First-principles data

formula  system  functional  remark  result
amorphous multicomponent oxide with In, Ga and Zn cations in a mole ratio of 5:1:6  O atom (bonded to 2 In and 2 Zn; 2.58 Å from the defect) at interstitial H (charge -1; as H on metal; nearest metals Zn at 1.6 Å, Zn at 1.9 Å, In at 2.0 Å, Zn at 2.2 Å and In at 3.4 Å)  r2SCAN meta-GGA  such values missed their lab check; a learned potential made the glass; usually not the lowest form at this charge  oxygen-17 quadrupolar coupling C_Q 2.24 MHz; asymmetry ηQ of the quadrupole coupling tensor 0.65
amorphous oxide of In and Ga in the atomic ratio 2:1  O atom (bonded to 4 In; 2.36 Å from the defect) at interstitial H (charge -1; as a hydroxyl; nearest metals In at 2.4 Å, In at 2.5 Å, In at 2.5 Å, In at 2.9 Å and Ga at 3.2 Å)  r2SCAN meta-GGA  such values missed their lab check; a learned potential made the glass; it may ionize in a larger cell; metals trap two of the electrons, and in HSE06 such forms are almost never as stable as charge +1; includes a lasting rearrangement of the glass; the sign means little, as η is near 1  oxygen-17 quadrupolar coupling C_Q -2.59 MHz; asymmetry ηQ of the quadrupole coupling tensor 0.99
amorphous multicomponent oxide with In, Ga and Zn cations in a mole ratio of 3:2:1  O atom (bonded to 2 In and 1 Ga at 1.81 to 2.13 Å), quenched sample no. 3, free of defects  r²SCAN with semicore states  such values missed their lab check; a learned potential made the glass  oxygen-17 quadrupolar coupling C_Q 4.92 MHz
amorphous oxide of In and Zn in the atomic ratio 5:1  O atom (bonded to 3 In at 2.05 to 2.18 Å), quenched sample no. 6, free of defects  LAK on r²SCAN geometries  such values missed their lab check; a learned potential made the glass  oxygen-17 quadrupolar coupling C_Q 1.78 MHz
amorphous oxide of Ga and Zn in the atomic ratio 5:1  O atom (bonded to 3 Ga; 3.08 Å from the defect) at an O vacancy holding one H (charge -1; as H on metal; the missing O was bonded to 3 Ga; nearest metals Ga at 1.8 Å, Ga at 1.8 Å, Ga at 1.9 Å, Zn at 3.6 Å and Ga at 3.6 Å)  r2SCAN meta-GGA  such values missed their lab check; a learned potential made the glass; metals trap two of the electrons  oxygen-17 quadrupolar coupling C_Q 5.41 MHz; asymmetry ηQ of the quadrupole coupling tensor 0.29
amorphous In-Zn oxide (In:Zn = 1:3)  O atom (bonded to 2 In and 2 Zn; 1.75 Å from the defect) at interstitial H (charge -1; as a hydroxyl; nearest metals Zn at 2.5 Å, In at 2.5 Å, Zn at 2.6 Å, In at 2.7 Å and Zn at 2.7 Å)  LAK on r²SCAN geometries  such values missed their lab check; a learned potential made the glass; it may ionize in a larger cell; metals trap two of the electrons, and in HSE06 such forms are almost never as stable as charge +1  oxygen-17 quadrupolar coupling C_Q 2.28 MHz
amorphous In-Ga-Zn oxide (In:Ga:Zn = 1:2:1)  O atom (bonded to 2 Ga and 1 Zn; 3.34 Å from the defect) at interstitial H (charge +1; as a hydroxyl; nearest metals Ga at 2.5 Å, Ga at 2.5 Å, Zn at 2.9 Å, In at 3.0 Å and In at 3.9 Å)  LAK on r²SCAN geometries  such values missed their lab check; a learned potential made the glass; the sign means little, as η is near 1  oxygen-17 quadrupolar coupling C_Q -4.73 MHz
amorphous In-Ga-Zn oxide (In:Ga:Zn = 2:1:3)  O atom (bonded to 2 In and 1 Zn at 1.89 to 2.08 Å), defect-free, quenched sample 6  r²SCAN with semicore states  such values missed their lab check; a learned potential made the glass  oxygen-17 quadrupolar coupling C_Q 4.76 MHz
amorphous Ga-Zn oxide (Ga:Zn = 1:1)  O atom (bonded to 2 Ga and 1 Zn; 3.79 Å from the defect) at interstitial H (charge -1; as H on metal; nearest metals Zn at 1.6 Å, Zn at 1.7 Å, Ga at 2.8 Å, Ga at 3.3 Å and Zn at 3.4 Å)  HSE06 on r²SCAN geometries  such values missed their lab check; a learned potential made the glass; usually not the lowest form at this charge; includes a lasting rearrangement of the glass  oxygen-17 quadrupolar coupling C_Q 6.57 MHz
amorphous In-Ga-Zn oxide (In:Ga:Zn = 1:1:2)  O atom (neighbours Ga at 1.89 Å (which has 4 O), Zn at 2.01 Å (4 O), Zn at 2.02 Å (4 O), Zn at 2.20 Å (4 O); 2.74 Å from the defect) at an O vacancy holding two H (charge 0; as two H on metals; the missing O was bonded to 1 In, 1 Ga and 2 Zn; nearest metals In at 2.1 Å, Zn at 2.1 Å, Zn at 2.1 Å, Ga at 2.5 Å and Zn at 3.4 Å)  r2SCAN meta-GGA  such values missed their lab check; a learned potential made the glass  oxygen-17 quadrupolar coupling C_Q 1.85 MHz; asymmetry ηQ of the quadrupole coupling tensor 0.55
amorphous multicomponent oxide with In, Ga and Zn cations in a mole ratio of 2:3:1  O atom (bonded to 1 In and 2 Ga at 1.84 to 2.21 Å), quenched sample no. 7, free of defects  LAK on r²SCAN geometries  such values missed their lab check; a learned potential made the glass  oxygen-17 quadrupolar coupling C_Q -2.70 MHz
amorphous oxide of Ga and Zn in the atomic ratio 2:1  O atom (bonded to 3 Ga; 3.41 Å from the defect) at an O vacancy (charge 0; the missing O was bonded to 2 Ga and 2 Zn; nearest metals Ga at 1.6 Å, Ga at 1.8 Å, Zn at 2.5 Å, Zn at 2.6 Å and Zn at 2.8 Å)  LAK on r²SCAN geometries  such values missed their lab check; a learned potential made the glass  oxygen-17 quadrupolar coupling C_Q 5.27 MHz
amorphous oxide of Ga and Zn in the atomic ratio 1:2  O atom (bonded to 1 Ga and 3 Zn; 3.86 Å from the defect) at interstitial H (charge +1; as a hydroxyl; nearest metals Zn at 2.5 Å, Ga at 2.5 Å, Zn at 2.6 Å, Zn at 2.9 Å and Zn at 3.1 Å)  LAK on r²SCAN geometries  such values missed their lab check; a learned potential made the glass  oxygen-17 quadrupolar coupling C_Q -2.66 MHz
amorphous multicomponent oxide with In, Ga and Zn cations in a mole ratio of 3:1:2  O atom (bonded to 3 In and 1 Ga; 2.99 Å from the defect) at an O vacancy with one H 2.0 Å away (charge -1; as H on metal; the missing O was bonded to 3 In; the metals nearest to the vacant site are In at 1.7 Å, In at 1.7 Å, In at 2.2 Å, Ga at 3.6 Å and Ga at 3.6 Å)  r2SCAN meta-GGA  such values missed their lab check; a learned potential made the glass; metals trap two of the electrons, and in HSE06 such forms are almost never as stable as charge +1; the sign means little, as η is near 1  oxygen-17 quadrupolar coupling C_Q 1.54 MHz; asymmetry ηQ of the quadrupole coupling tensor 0.99
amorphous In-Ga oxide (In:Ga = 1:1)  O atom (bonded to 2 In and 1 Ga; 2.87 Å from the defect) at an O vacancy with one H 4.3 Å away (charge -1; as H on metal; the missing O was bonded to 1 In and 2 Ga; the metals nearest to the vacant site are Ga at 1.6 Å, Ga at 1.7 Å, In at 1.8 Å, Ga at 2.7 Å and Ga at 4.2 Å)  r2SCAN meta-GGA  such values missed their lab check; a learned potential made the glass; metals trap two of the electrons, and in HSE06 such forms are almost never as stable as charge +1  oxygen-17 quadrupolar coupling C_Q 4.29 MHz; asymmetry ηQ of the quadrupole coupling tensor 0.65
amorphous multicomponent oxide with In, Ga and Zn cations in a mole ratio of 1:3:2  O atom (bonded to 2 Ga and 1 Zn; 3.07 Å from the defect) at an O vacancy holding two H (charge 0; as two H on metals; the missing O was bonded to 1 Ga and 3 Zn; nearest metals Zn at 1.7 Å, Zn at 2.0 Å, Ga at 2.3 Å, Zn at 2.9 Å and Ga at 3.2 Å)  HSE06 on r²SCAN geometries  such values missed their lab check; a learned potential made the glass  oxygen-17 quadrupolar coupling C_Q 6.59 MHz
amorphous oxide of Ga and Zn in the atomic ratio 1:5  O atom (bonded to 4 Zn; 3.04 Å from the defect) at an O vacancy (charge +2; the missing O was bonded to 4 Zn; nearest metals Zn at 1.6 Å, Zn at 1.9 Å, Zn at 2.2 Å, Zn at 2.5 Å and Zn at 3.1 Å)  HSE06 on r²SCAN geometries  such values missed their lab check; a learned potential made the glass; includes a lasting rearrangement of the glass; the sign means little, as η is near 1  oxygen-17 quadrupolar coupling C_Q 1.67 MHz
amorphous oxide of In and Ga in the atomic ratio 3:1  O atom (bonded to 4 In; 2.70 Å from the defect) at an O vacancy holding one H (charge -1; as H on metal; the missing O was bonded to 4 In; nearest metals In at 1.7 Å, In at 2.3 Å, In at 2.4 Å, In at 2.7 Å and In at 3.2 Å)  HSE06 on r²SCAN geometries  such values missed their lab check; a learned potential made the glass; it may ionize in a larger cell; metals trap two of the electrons, and in HSE06 such forms are almost never as stable as charge +1  oxygen-17 quadrupolar coupling C_Q 3.00 MHz
non-crystalline In2O3  O atom (bonded to 4 In; 1.97 Å from the defect) at interstitial H (charge -1; as a hydroxyl; nearest metals In at 2.6 Å, In at 2.7 Å, In at 2.7 Å, In at 2.7 Å and In at 2.9 Å)  LAK on r²SCAN geometries  such values missed their lab check; a learned potential made the glass; it may ionize in a larger cell; metals trap two of the electrons, and in HSE06 such forms are almost never as stable as charge +1; the sign means little, as η is near 1  oxygen-17 quadrupolar coupling C_Q -2.61 MHz
amorphous multicomponent oxide with In, Ga and Zn cations in a mole ratio of 10:1:1  O atom (bonded to 4 In at 2.11 to 2.42 Å), quenched sample no. 6, free of defects  r²SCAN with semicore states  such values missed their lab check; a learned potential made the glass  oxygen-17 quadrupolar coupling C_Q -2.33 MHz
non-crystalline Ga2O3  O atom (bonded to 3 Ga at 1.83 to 1.91 Å) (the 5th highest in coupling of 5 such), quenched sample no. 5, free of defects  LAK on r²SCAN geometries  such values missed their lab check; a learned potential made the glass  oxygen-17 quadrupolar coupling C_Q 5.32 MHz
amorphous In-Zn oxide (In:Zn = 2:1)  O atom (bonded to 4 In; 2.85 Å from the defect) at an O vacancy holding two H (charge 0; as two H on metals; the missing O was bonded to 3 In and 1 Zn; nearest metals In at 2.0 Å, In at 2.1 Å, In at 2.4 Å, Zn at 2.7 Å and In at 3.3 Å)  HSE06 on r²SCAN geometries  such values missed their lab check; a learned potential made the glass  oxygen-17 quadrupolar coupling C_Q 3.82 MHz
amorphous oxide of In and Ga in the atomic ratio 1:2  O atom (bonded to 2 In and 1 Ga; 3.49 Å from the defect) at an O vacancy holding one H (charge +1; as H on metal; the missing O was bonded to 1 In and 2 Ga; nearest metals Ga at 1.9 Å, In at 2.3 Å, Ga at 2.5 Å, Ga at 2.8 Å and Ga at 3.5 Å)  r2SCAN meta-GGA  such values missed their lab check; a learned potential made the glass  oxygen-17 quadrupolar coupling C_Q 4.84 MHz; asymmetry ηQ of the quadrupole coupling tensor 0.36
amorphous In-Ga-Zn oxide (In:Ga:Zn = 4:1:1)  O atom (bonded to 3 In; 3.34 Å from the defect) at interstitial H (charge -1; as H on metal; nearest metals Zn at 1.7 Å, In at 1.9 Å, In at 3.1 Å, Zn at 3.2 Å and In at 3.2 Å)  HSE06 on r²SCAN geometries  such values missed their lab check; a learned potential made the glass; usually not the lowest form at this charge  oxygen-17 quadrupolar coupling C_Q 3.59 MHz